## O dangling bond (backed by one Si) with added CH3 near the interface of SiO2 on the polar faces of 4H-SiC, 3.3 Å into a-SiO$_{2}$ from interface 1 (a-SiO$_{2}$ on Si-face (0001) 4H-SiC)
HISS results
remark: one site in one model; shallow levels aren't counted; a lower structure may be missing
stable charge state in the p-type limit (E$_{F}$ at the top of the 4H-SiC valence band): 2 e
stable defect charge in the n-type limit (E$_{F}$ = E$_{CBM}$) of 4H-SiC: 0.00 e

## monoclinic hafnium(IV) oxide, Mg-for-Hf substitution adjacent to a Cu interstitial (Mg$_{\mathrm{Hf}}$–Cu$_{\mathrm{i}}$), charge 0, spin 1/2, about C1 symmetry, nucleus: Hf with 7 O at 2.07 to 2.22 Å and 1 Cu at 2.65 Å, 2.65 Å from the atom with the most spin
HSE06 hybrid DFT results
remark: hardly checked against measurements for such a metal; the isotropic part lacks core polarization
principal component of A(¹⁷⁷Hf) with the smallest absolute value: -3.99 MHz
¹⁷⁷Hf HFC principal value A$_{ii}$ (second largest in magnitude): -4.30 MHz
¹⁷⁷Hf A-tensor eigenvalue of largest magnitude: -4.84 MHz

## polar orthorhombic Hf$_{0.5}$Zr$_{0.5}$O$_{2}$ with Ce substituting for 12.5% of the cations, (111) film, +2% biaxial strain, Hf$_{14}$Zr$_{14}$Ce$_{4}$O$_{64}$ SQS cell, homogeneous polarization switching via Pbcm with O crossing the cation planes
r2SCAN+rVV10 results
remark: this method missed its lab check; real films switch at far lower fields
homogeneous-switching coercive field from the path's steepest slope, forward: 14.7 MV/cm
intrinsic coercive field from max. dE/dP along the path, backward switching: 15.1 MV/cm

## tantalum diboride (TaB$_{2}$) (P6/mmm), Pt diffusion by exchange with a vacancy, on the Ta sublattice, in a pair with one Ta vacancy
r2SCAN meta-GGA results
remark: not checked against measurements; the ideal crystal is unstable in this method
impurity–vacancy binding energy (positive if attractive): 0.56 eV

## Mo3Al (Pm-3n), free-standing 0.61 nm thick (110) film, 7 atomic layers, both faces Mo-terminated and cut 0.87 Å above the next Al layer
RPBE on rescaled r2SCAN geometries results
remark: functionals differ widely on its moments
density of states at the Fermi level: 1.32 states/(eV atom)

## amorphous GeSe2, reaction Ge-Se + H2O → Ge-OH + H-Se of one molecule with one Ge-Se bond, at one 2.34 Å bond picked for a low transition state, with the attacked Ge bonded to 4 Se, and the leaving Se to 2 Ge at an angle of 103° to the bond
rev-vdW-DF2 on r2SCAN+rVV10 geometries results
remark: barely checked against measurements; a learned potential made the glass; probably about 0.2 eV too low, to judge by coupled cluster on molecules; the highest of 2 saddles
E(TS) − E(free molecule) − E(empty glass): 0.35 eV
barrier to reaction from the molecule's energetically most favourable state beside the bond: 0.34 eV

## AlN in the flat-layer P6_3/mmc-type hexagonal structure (planarity imposed), with Ca on 8.33% and Hf on 8.33% of cation sites, in-plane lattice fixed to that of wurtzite (0001) at +1% biaxial strain, one Al$_{40}$Ca$_{4}$Hf$_{4}$N$_{48}$ special quasirandom structure
r2SCAN meta-GGA results
remark: not checked against measurements
ΔE relative to the wurtzite film: 304.3 meV per formula unit

## adsorbed COH → adsorbed CO + adsorbed H on η2-CuAl(001) with Al/Cu termination, lattice axes labelled so that b < c < a
harmonic transition-state theory on rev-vdW-DF2 results
remark: this method missed its lab check on barriers
decadic logarithm of the forward rate coefficient in s⁻¹ at 200 °C: 6.8
decadic logarithm of the forward rate coefficient in s⁻¹ at 300 °C: 7.9
decadic logarithm of the forward rate coefficient in s⁻¹ at 400 °C: 8.7
common logarithm of the rate constant of the back reaction in s⁻¹ per site, at 300 °C and unit coverages: -1.4